| Crystal | System | Method | Remark | Result |
|---|---|---|---|---|
| clean copper (111) surface | reaction [C4H11O3Si]H* + Ru(EtCp)2 → [C4H11O3Si]Ru(EtCp)* + EtCpH (Ru(EtCp)2 = bis(ethylcyclopentadienyl)ruthenium) at a full inhibitor layer of butyltrihydroxysilane (bound by Si(nBu)(OH)3 → SiC4H11O3* + ½ H2; 5.4 per nm²), 10 Pa gas pressure, 1.48 nm² cell | transition-state theory on rev-vdW-DF2//r2SCAN+rVV10 | not checked against measurements; from a constrained structure, not a true saddle; the final products' energy is unknown; the reference layer relaxed to a lower form; with estimated vibrations | log10 of the net rate per site in s⁻¹, ignoring competing reactions (150 °C) -76.7; log10 of the net rate per site in s⁻¹, ignoring competing reactions (250 °C) -62.1; log10 of the net rate per site in s⁻¹, ignoring competing reactions (350 °C) -52.2 |
| a-Si₃N₄ surface bearing 4.3 NH₂ groups and 4.3 NH groups per nm² | reaction N-H* + Si(NCO)4 → N-Si(NCO)3* + HNCO, 10 Pa gas pressure, 1.16 nm² cell | transition-state theory on r2SCAN+rVV10 | this method missed its lab check on sticking probabilities; its edge-sharing tetrahedra may be unusually reactive; one patch of a glass that a learned potential made; the slab has a lower form | log10 of the net rate per site in s⁻¹, ignoring competing reactions (150 °C) 1.5; log10 of the net rate per site in s⁻¹, ignoring competing reactions (250 °C) 0.4; log10 of the net rate per site in s⁻¹, ignoring competing reactions (350 °C) -0.3; log10 of the net rate per site in s⁻¹, ignoring competing reactions (450 °C) -0.9 |